DFT results

* AlN in P63mc, hexagonal, periodically ordered alloy containing 1 B_Al per 8 Al lattice sites, wurtzite-type, uncharged Al7BN8 cell in space group P3m1, under pure shear stress along [-12-10] on (10-10), remaining stresses relaxed: GGA-PBEsol true stress in shear at 1.4% strain 1.81 GPa, true stress in shear at 3.5% strain 4.47 GPa, true stress in shear at 7% strain 8.63 GPa, true stress in shear at 10.5% strain 12.2 GPa, true stress in shear at 14% strain 15.0 GPa, true stress in shear at 17.5% strain 16.8 GPa